compound & space group & functional & ionization energy [eV] \\
\hline
InGaF4(010) surface & Pnma & r2SCAN & 4.88 \\